| crystal | symmetry | system | theory | remark | result |
|---|---|---|---|---|---|
| WPb2CaO6 | No. 12 | - | HSE06 | - | maximum zone-centre vibrational frequency of the computational cell 823.2 1/cm |
| Ga2AlInAs4 | No. 82 | - | PBE0 | - | maximum zone-centre vibrational frequency of the computational cell 347.9 1/cm; mixing energy relative to InGa3As4 and InAl3As4 in the I-42m structure 1.589 meV per atom |
| Cu2FeBr4 | I-42m | - | r²SCAN | - | maximum zone-centre vibrational frequency of the computational cell 240.8 1/cm; max. atomic spin moment ms 3.466 μ_B |
| LiNa5O6 | No. 155 | - | MACE-MPA-0 (machine-learned potential) | - | maximum zone-centre vibrational frequency of the computational cell 760.6 1/cm |
| BaC2N2S2 | No. 15 | - | PBEsol | - | maximum zone-centre vibrational frequency of the computational cell 2051 1/cm |
| ordered KCl0.2I0.8 | No. 71 | - | PBEsol | - | maximum zone-centre vibrational frequency of the computational cell 143.4 1/cm |
| Ag3LiO2 | No. 38 | - | MACE-MPA-0 (machine-learned potential) | - | maximum zone-centre vibrational frequency of the computational cell 586.8 1/cm |
| CrK2H5 | No. 123 | - | r²SCAN | not the ground state | maximum zone-centre vibrational frequency of the computational cell 1544 1/cm; max. atomic spin moment ms 2.331 μ_B |
| ordered Sn0.25Si0.125Ge0.625 | No. 8 | - | PET-OMat-S (machine-learned potential) | - | maximum zone-centre vibrational frequency of the computational cell 336.7 1/cm; mixing energy relative to SnSi3 and SnGe3 in the Imm2 structure 11.75 meV per atom |
| ordered W0.5Mo0.5S2 | No. 8 | - | PET-OMat-S+D3(BJ) (machine-learned potential) | - | maximum zone-centre vibrational frequency of the computational cell 442.9 1/cm |
| VNbY2O8 | No. 119 | - | r²SCAN | - | maximum zone-centre vibrational frequency of the computational cell 914.6 1/cm; mixing energy relative to YVO4 and YNbO4 in the I41/amd structure 0.758 meV per atom |
| TaAlCa2O6 | No. 225 | - | r²SCAN | - | maximum zone-centre vibrational frequency of the computational cell 926.0 1/cm |
| HgTe | No. 136 | - | Stillinger-Weber (force field) | - | maximum zone-centre vibrational frequency of the computational cell 202.9 1/cm |
| La4Sc2O9 | Cm | - | r²SCAN | - | maximum zone-centre vibrational frequency of the computational cell 607.0 1/cm |
| ordered K0.75Rb0.25F2 | No. 71 | - | PET-MAD-S 1.6 (machine-learned potential) | - | maximum zone-centre vibrational frequency of the computational cell 459.0 1/cm |
| PdFe2Nb3 | No. 123 | - | r²SCAN | doubtful: the cells may be in different spin or electronic states, so their differences needn't come from the stated change | maximum zone-centre vibrational frequency of the computational cell 262.5 1/cm |
| SnGe3O8 | R-3 | - | PBEsol | - | maximum zone-centre vibrational frequency of the computational cell 721.1 1/cm |
| Bi4Se3STe2 | Pm | - | HSE06+D3(BJ) | - | maximum zone-centre vibrational frequency of the computational cell 228.8 1/cm; mixing energy relative to Bi2Se2Te and Bi2S2Te in the R-3m structure 0.800 meV per atom |
| Sb2Se2BrCl | No. 6 | - | HSE06+D3 | - | maximum zone-centre vibrational frequency of the computational cell 226.1 1/cm; mixing energy relative to SbSeCl and SbSeBr in the P3m1 structure 0.701 meV per atom |
| Ga5Al3P3As4Sb | No. 6 | - | HSE06 | - | maximum zone-centre vibrational frequency of the computational cell 446.4 1/cm; mixing energy relative to Ga8P3As4Sb and Al8P3As4Sb in the Pm structure 7.295 meV per atom |
| cubic ZrBaO3 | No. 221 | - | optPBE-vdW | - | maximum zone-centre vibrational frequency of the computational cell 775.4 1/cm |
| AgF3 | No. 167 | lattice parameters set to CuF3 values | r²SCAN | - | maximum zone-centre vibrational frequency of the computational cell 560.2 1/cm |
| SnZnCu2Se4 | No. 121 | - | PBEsol | - | maximum zone-centre vibrational frequency of the computational cell 223.3 1/cm |
| RbNa2AgS2 | Pnnm | - | r²SCAN | - | maximum zone-centre vibrational frequency of the computational cell 350.1 1/cm |